Calculated properties

thermal ALD of CuAl2 on Al/Cu-terminated θ-CuAl2(101) from Cu(P(CH3)3)(acac), then AlCl3, then H2, doses: 10 Pa for 2 s then 100 Pa for 10 s then 100 Pa for 10 s, with 5 s purges, acac: acetylacetonate by a mean-field microkinetic model on r2SCAN+rVV10//rev-vdW-DF2 (worse than guessing on published processes) (remark: this model missed its lab check; growth from the precursor alone may be false; the precursor already loosens a ligand as it lands; the model has no sink for the precursor's carbon, so any that stays limits growth; saturation is unsure, as dense layers rebuild the surface; no growth of CuAl2, with solid Al2O3 favoured; that may be false, as this functional puts deposition too far uphill; not yet steady) → net number of Al atoms deposited per unit area per cycle at 400 °C 0.0098 atoms/nm², net number of Cu atoms deposited per unit area per cycle at 400 °C 0.00 atoms/nm²
thermal ALD of ZrAl3 on Al-terminated D0₂₃-ZrAl3(110) from ZrBr4, then Al(CH3)3, then H2, doses: 10 Pa for 2 s then 100 Pa for 10 s then 100 Pa for 10 s, with 5 s purges by a mean-field microkinetic model on RPBE//rev-vdW-DF2 (worse than guessing on published processes) (remark: this model missed its lab check; saturation is unsure, as dense layers rebuild the surface; no growth of ZrAl3; that may be false, as this functional puts deposition too far uphill) → net number of Al atoms deposited per unit area per cycle at 100 °C -0.040 atoms/nm², net number of Zr atoms deposited per unit area per cycle at 100 °C 0.029 atoms/nm²
thermal ALD RuAl film deposited on the Al-terminated RuAl(100) substrate by dosing Ru(CO)5 before Al(CH3CH(CH2)CH3)3 in each cycle, doses: 10 Pa for 2 s then 100 Pa for 10 s, with 5 s purges by a mean-field microkinetic model on rev-vdW-DF2 (worse than guessing on published processes) (remark: this model missed its lab check; growth from the precursor alone may be false; the model has no sink for the precursor's carbon, so any that stays limits growth; no growth of RuAl, with solid Al2O3 favoured; that may be false, as this functional puts deposition too far uphill; the co-reactant alone keeps depositing its own metal) → net number of Al atoms deposited per unit area per cycle at 300 °C 0.016 atoms/nm²
thermal ALD recipe for NiAl on aluminum-terminated NiAl(100) with Ni(iPr-amd)2 dosed before Al(CH3)3, doses: 10 Pa for 2 s then 100 Pa for 10 s, with 5 s purges, iPr-amd: N,N'-diisopropylacetamidinate by a mean-field microkinetic model on optB88-vdW//rev-vdW-DF2 (worse than guessing on published processes) (remark: this model missed its lab check; the model has no sink for the precursor's carbon, so any that stays limits growth; no growth of NiAl, with solid C favoured; that may be false, as this functional puts deposition too far uphill; not yet steady) → net number of Al atoms deposited per unit area per cycle at 300 °C 0.030 atoms/nm², net number of Ni atoms deposited per unit area per cycle at 300 °C 0.00 atoms/nm²